{"formula": "fully strained (unrelaxed in-plane) epitaxial Pd layer on Pt(111)", "xc": "DFT (PBEsol)", "remark": "the same calculation in r2SCAN+rVV10 missed its lab check on wetting", "per-atom energy of deposited monolayer 1 relative to the unstrained bulk metal (negative if the film wets the substrate) [eV]": -0.07, "differential formation energy per atom of monolayer 2 (reference: unstrained bulk metal) [eV]": -0.03, "differential formation energy per atom of monolayer 3 (reference: unstrained bulk metal) [eV]": 0.02, "change in surface energy on adding the first monolayer, relative to the bulk metal [J m⁻²]": -0.17, "first-layer binding energy per atom with respect to isolated gas-phase atoms (positive if bound) [eV]": 4.52, "E_buried − E_overlayer per film atom, for the first monolayer under the top substrate layer [eV]": -0.06}
{"formula": "phosphosilicate glass with one P to eight Si (modelled as Si32P4O74)", "case": "reaction Si-O + H2 → Si-H + H-O of one molecule with one Si-O bond, at one 1.63 Å bond picked for a low transition state, with the attacked Si bonded to 4 O, and the leaving O to 2 Si at an angle of 127° to the bond", "xc": "r2SCAN+rVV10", "remark": "the glass is a bond-switching model", "calculated Γ-point band gap of the cell before the molecule is introduced [eV]": 5.94, "calculated Γ-point band gap of the supercell in the pre-reaction complex [eV]": 5.98, "calculated Eg(Γ) at the transition state [eV]": 5.88, "calculated zone-center band gap of the reacted supercell [eV]": 5.87}
{"formula": "gas-phase reaction ReCp(CO)2(PEt3) → ReCp(CO)(PEt3) + CO", "xc": "a collision-limit estimate on CCSD(T)//PBE0-D3(BJ)", "remark": "not checked against measurements", "maximum possible log10 k∞ at 200 °C, k∞ in s⁻¹": -12.9, "maximum possible log10 k∞ at 300 °C, k∞ in s⁻¹": -7.4, "maximum possible log10 k∞ at 400 °C, k∞ in s⁻¹": -3.6}
{"formula": "Cl:Si(001)-2×1", "case": "band of the symmetric Si-Cl stretch of Cl bonded to Si (mixed with the Ge-Si stretch of Si bonded to three Cl and Ge; skeletal bend at Si bonded to three Cl and Ge; one mode per cell) at the reacting site after the step SiCl2(g) + Cl* → SiCl3* (at a surface Ge atom next to Ge), supercell cross-section 2.4 nm²", "xc": "rev-vdW-DF2", "remark": "the product may have lower forms", "harmonic frequency ω [1/cm]": 489}